First-principles data

excess oxygen atom in a-Ta₅₀C₂₅N₂₅, averaged over supercells, no ZPE correction by RPBE on rescaled r2SCAN geometries (remark: not checked against measurements; a saddle's energy may be too low, if the glass itself settled; a most stable site has a host atom moved to another place, and a lower one may have been missed; for H in metallic glasses such barriers are mostly above the measured ones; a learned potential made the glass) → diffusion barrier 2.24 eV
excess oxygen atom in a-Ir₄₅Ta₅₅, averaged over supercells, no ZPE correction by RPBE on rescaled r2SCAN geometries (remark: not checked against measurements; a site's energy may be too low, if the glass itself settled; for H in metallic glasses such barriers are mostly above the measured ones; a learned potential made the glass) → diffusion barrier 2.01 eV